Calculated properties

Compound; Symmetry; Case; Functional; Remark; Result
BN; F-43m; vanadium (V, which isn't a vacancy) on B's site, charge +1, spin 1/2, about D2d symmetry, nucleus: B with 4 N at 1.55 to 1.56 Å, 5.13 Å from the atom with the most spin, mean of 8 alike; HSE; in a test radical the isotropic part was over 25% off the all-electron value; "a_iso(¹¹B) 0.33 MHz; dipolar hyperfine coupling T of ¹¹B (A∥ = a_iso + 2T) 0.17 MHz"
diamond (carbon); -; boron substitutional neighboring a beryllium substitutional, charge 0, spin 1/2, about Cs symmetry, nucleus: B with 3 C at 1.53 to 1.54 Å and 1 Be at 2.03 Å, part of the defect, 2.82 Å from the atom with the most spin; HSE; "probably depends on the cell's size; in a test radical the isotropic part was over 25% off the all-electron value"; "a_iso(¹¹B) -3.06 MHz; dipolar hyperfine coupling T of ¹¹B (A∥ = a_iso + 2T) 1.42 MHz"
4H-SiC; P63mc; B on C's site next to Be on Si's site, 4H polytype, charge -2, spin 1/2, on the hexagonal site of Si and the quasi-cubic site of C, about Cs symmetry, nucleus: B with 3 Si at 1.91 Å and 1 Be at 2.12 Å, part of the defect and with the most spin; PBEsol on HSE06 geometries; -; "a_iso(¹¹B) 61.5 MHz; dipolar hyperfine coupling T of ¹¹B (A∥ = a_iso + 2T) 27.3 MHz; nuclear quadrupole coupling constant of ¹¹B 2.04 MHz; atomic spin population (Voronoi partitioning) 0.438 electrons"